Compound, Space group, System, Method, Remark, Result
"hydrogenated amorphous silicon carbonitride (a-SiCN:H, 39 at.% H, Si₃₆N₂₂C₂₈H₅₄ cell)", -, "one NO molecule, in the limiting constriction of one cell, whose centre lies 1.97 Å from the nearest atom of the undistorted network, shortest contact 2.09 Å for N···H", r²SCAN on r²SCAN+rVV10 geometries, not checked against measurements; the glass is a bond-switching model; the search can miss sites where the gas takes an electron or reacts, "permeation barrier (highest point on the lowest-barrier path through the glass, relative to the free gas) 0.39 eV; diffusion energy barrier ΔE_diff (top of the easiest pathway through the glass, with the lowest-energy site as zero) 0.43 eV"
YRu₂Si₂, I4/mmm, -, TASK, not checked against measurements, A_FS (sum of spin-up and spin-down) 22.7 Å⁻²; ⟨v_F⟩ 6.35 ×10⁵ m/s; DOS at E_F 0.384 states/(eV atom)